Simulation summary

* SiO$_{2}$ on fully strained Si$_{0.75}$Ge$_{0.25}$(001) (a$_{∥}$ = a_Si), Si dangling bond (backed by two Si and one Ge, a model of the Pb1 centre) with added NH2 near the interface, depth in Si$_{0.75}$Ge$_{0.25}$ = 1.0 Å, relative to interface 1: HSE06 hybrid DFT (remark: one site in one model; the site was built around H, so may be tight; a lower structure may be missing; the passivant also bonds to other atoms; its depth differs with its charge; not checked against measurements) binding energy (positive if bound) relative to a free NH2 radical (charge 0 before and after) 3.66 eV, binding energy (positive if bound) relative to a free NH2 radical (Fermi level at the VBM of Si0.75Ge0.25) 3.66 eV, binding energy (positive if bound) relative to a free NH2 radical (Fermi level at mid-gap of Si0.75Ge0.25) 3.66 eV, binding energy (positive if bound) relative to a free NH2 radical (Fermi level at the CBM of Si0.75Ge0.25) 3.54 eV
* rhombohedral (R3m) InGaZnO$_{4}$ in which 6.25% of the Zn is replaced by Sc ([Sc] = 7.7×10²⁰ cm⁻³), Ga and Zn on separate crystal planes, periodically arranged neutral dopants, cell fixed to the undoped r2SCAN one, spin-orbit interaction omitted: LAK on r2SCAN geometries (remark: the same calculation in HSE06 missed its lab check) calculated change in the band gap on doping (between the host-like band edges) 0.084 eV
* second intermediate in the aqueous oxidation of the Ge-Si bond of Ge(OSiH3)2(SiH3)-SiH3 (a cluster model of SiGe under its native oxide) by H2O2, 3 further explicit waters, etchant at 1 mol/L, multistep oxidation; at this point: with the bond broken and nothing in its place: ωB97M-V/SMD//B3LYP-D4 intrinsic atomic orbital charge on the central Ge 0.40 e, intrinsic atomic orbital charge on the leaving Si 1.01 e
* H-decorated V_O near the interface between amorphous Al$_{2}$O$_{3}$ and monolayer MoS$_{2}$, d$_{int}$ = 1.5 Å (in a-Al$_{2}$O$_{3}$, from interface #1): r2SCAN+rVV10 (remark: one site in one model; includes a wider rearrangement of the stack; a lower structure may be missing; the passivant doesn't stay bonded at the defect; an unsure charge correction; its depth differs with its charge; not checked against measurements) binding energy (positive if bound) relative to a free H atom (Fermi level at the VBM of monolayer MoS2) 3.91 eV, binding energy (positive if bound) relative to a free H atom (Fermi level at mid-gap of monolayer MoS2) 3.04 eV